Simulation summary

The (100) surface of NiCoFe (C2/m, #12) (17.8 Å thick film) was studied in LDA (remark: doubtful), where its average DOS within approximately ±0.2 eV of the Fermi level equals 1.535 states/eV per atom and its DOS spin polarization near EF equals 4.07 %.
Ta (Im-3m, #229) was studied in PBEsol, where its average DOS within approximately ±0.2 eV of the Fermi level equals 1.308 states/eV per atom and its average Fermi velocity equals 6.120 10⁵ m/s.
The (010) surface of TiGeSi (P2₁/c, #14) (7.3 Å thick film) was studied in PBE, where its average DOS within approximately ±0.2 eV of the Fermi level equals 0.777 states/eV per atom.
Within PBE, the (11-20) surface of TiZrCS (R3m, #160) (5.0 Å thick film) is found to have an average DOS within approximately ±0.2 eV of the Fermi level of 0.556 states/eV per atom.